Formula & Symmetry & Functional & Remark & Formation energy per atom [eV per atom] \\
\hline
BSi$_{2}$As & I-42d, #122 & MACE-MPA-0 (machine-learned potential) & - & 0.05 \\
La$_{2}$W$_{4}$Pb$_{3}$SiC$_{2}$ & I4mm, #107 & mBEEF & - & 0.09 \\
TiNb$_{2}$Si$_{2}$ & P4/mbm, #127 & DFT (r2SCAN) & - & -0.82 \\
Y$_{2}$La$_{4}$Pd$_{3}$Pt$_{3}$ & I4/mmm, #139 & hybrid DFT (HSE06) & doubtful: it includes the strain energy of another functional's geometry & -1.08 \\
LaYNb$_{2}$O$_{8}$ & I-4, #82 & LAK & doubtful: it includes the strain energy of another functional's geometry & -3.45 \\
Ti$_{3}$VCr$_{2}$N$_{6}$ & C2/m, #12 & DFT (PBEsol) & doubtful & -1.32 \\
In$_{4}$GaPAs$_{4}$ & R3m, #160 & PET-OMat-S (machine-learned potential) & - & -0.24 \\
ZrTiW$_{4}$Mo$_{6}$ & C2/m, #12 & hybrid DFT (HSE06) & - & -0.03 \\
In2AlNAs2 & P3m1 & PET-MAD-S 1.6 (machine-learned potential) & - & -0.21 \\
Ca3Ta2O8 & R-3m & mBEEF & doubtful: it includes the strain energy of another functional's geometry & -3.21 \\
Al$_{2}$SSe$_{2}$ & Cm, #8 & TM & - & -0.90 \\
Ag$_{3}$NbSe$_{4}$ & P-43m, #215 & PET-OMat-S (machine-learned potential) & - & -0.45 \\
BaHSI & P6$_{3}$mc, #186 & DFT (r2SCAN) & - & -1.56 \\
V$_{2}$Al$_{3}$Zn$_{3}$ & C222, #21 & AM05 & doubtful: it includes the strain energy of another functional's geometry & -0.08 \\
In$_{2}$Ga$_{5}$AlN$_{8}$ & P3m1, #156 & DFT (PBEsol) & doubtful: two programs disagree under PBEsol & -0.49 \\
RuAl$_{7}$ & Cmmm, #65 & PET-OMAD-S (machine-learned potential) & - & -0.17 \\
LaCN2I & P21/m & PET-OMAD-S (machine-learned potential) & - & -0.87 \\
MgSiAsP & I2$_{1}$2$_{1}$2$_{1}$, #24 & DFT (PBEsol) & - & -0.35 \\
Y$_{4}$ZrCu & P4/mmm, #123 & hybrid DFT (HSE06) & doubtful: it includes the strain energy of another functional's geometry & -0.02 \\
Fe$_{8}$B$_{3}$C & P422, #89 & SCAN & doubtful: it includes the strain energy of another functional's geometry & -0.14 \\
MgCdSi$_{2}$P$_{4}$ & I-4, #82 & PET-MAD-S 1.6 (machine-learned potential) & - & -0.40 \\
SrMgZn$_{2}$Ga & Imm2, #44 & PET-OMAD-S (machine-learned potential) & - & -0.26 \\
SrCaSb$_{4}$ & P-1, #2 & vdW-DF-cx & - & -0.73 \\
Pb$_{2}$GeSn & P-4m2, #115 & DFT (PBEsol) & - & 0.25 \\